Calculated properties

1. ZnTe (Pnma): DFT (PBEsol) conduction-band effective mass 0.26 m₀; vs lab value: ZnTe (phase not stated): electron mass 0.122 m_e (3.5 K, cyclotron resonance)
2. C7H5NS5 (P-1), -1.5% uniaxial strain along [100], other dimensions held: HISS conduction-band effective mass 1.45 m₀
3. Pb3Zn4Se7 (Cm): r2SCAN meta-GGA conduction-band effective mass 0.70 m₀
4. CH4N2Se (P4/nmm), at 2 GPa: r2SCAN+D3(BJ) conduction-band effective mass 0.77 m₀
5. NaLi2Y3S6 (C2/m): vdW-DF-cx (remark: doubtful) conduction-band effective mass 0.48 m₀
6. Cs2PdH6 (Fm-3m): r2SCAN meta-GGA conduction-band effective mass 0.95 m₀
7. C16H4F6P2Se2 (P-1), at 3 GPa: DFT-LDA conduction-band effective mass 3.50 m₀
8. Ca2SiTe4 (P2_1/m): revTPSS (remark: doubtful) conduction-band effective mass 0.41 m₀
9. CdSbSe2Cl (C2/m): r2SCAN+D3(BJ)-ATM conduction-band effective mass 0.28 m₀
10. Ag2HgBr2I2 (P1): GFN1-xTB (tight binding) conduction-band effective mass 0.42 m₀
11. Cd3Zn3Se5Te (P3m1), -0.8% biaxial strain in the (0001) plane: WC conduction-band effective mass 0.07 m₀
12. C6H16Al2Cl4N2 (P-1): r2SCAN+D3(BJ) conduction-band effective mass 1.00 m₀
13. C12H16CdN2O8 (C2/m), at 4.5 GPa: r2SCAN+D3(BJ) conduction-band effective mass 1.58 m₀
14. CTe2 (Pbcn), +1.6% biaxial strain in the (001) plane, other dimensions held: rVV10 (remark: doubtful) conduction-band effective mass 0.66 m₀
15. CsSiS3 (P-1): SCAN+rVV10 conduction-band effective mass 0.87 m₀
16. Ag3LaGa2O6 (C2/m), -1% uniaxial strain along [100]: HSE06 hybrid DFT conduction-band effective mass 0.40 m₀
17. cinnabar-type HgSe (P3_221): r2SCAN+rVV10 conduction-band effective mass 0.62 m₀; vs lab value: HgSe (F-43m): electron mass 0.03 m_e (density-of-states)
18. PtN2 (Pa-3): TASK conduction-band effective mass 0.57 m₀
19. CsMg3CdBi3 (Pmm2): WC conduction-band effective mass 0.06 m₀
20. CdPb4S4Se (R3m): mTASK (remark: doubtful) conduction-band effective mass 0.27 m₀
21. Sr2NH (Fd-3m): HSE06 hybrid DFT conduction-band effective mass 0.70 m₀
22. CsNa2As (Fm-3m): DFT (PBEsol) conduction-band effective mass 0.07 m₀
23. MgZrTe2 (P6_3/mmc), at 2 GPa: r2SCAN meta-GGA (remark: doubtful: two programs disagree under PBEsol) conduction-band effective mass 0.62 m₀
24. KZnInCl6 (P312): DFT (PBEsol) conduction-band effective mass 0.63 m₀